Computed values

Q: What does r2SCAN+rVV10 give for MeCpPtMe3 adsorbed on clean Ru(0001) (molecular adsorption, coverage 0.99 nm⁻²) (remark: partly dissociated, with a bond stretched by over 18%; at best metastable, as a reacted form is lower in r2SCAN+rVV10)?
A: The largest Pt-C bond length change upon adsorption is 1.932 Å, the maximum adsorption-induced C–C bond length change is 0.086 Å and the largest C-H bond length change upon adsorption is 0.070 Å.